Computed values

crystal; symmetry; case; method; shortest distance between the two Se atoms [Å]
Hg₂Zn₆SeS₇; Pm; large pair separation; HSE; 6.471
Ag₄Cd₂Sn₂Te₇Se; P1; dopants on nearby sites; HSE; 4.567
Ga₇SeN₈; Cm; middle one of the dopant pairs; HSE; 3.845
Rb2K4Tl2SeCl7; C2/m; close pair; HSE; 3.860